crystal	system	theory	r(Cd-I) (center to ligand) [Å]	I–Cd–I valence angle [degrees]
gaseous CdI2	name: cadmium diiodide	ωB97X-D3(BJ)	2.557	180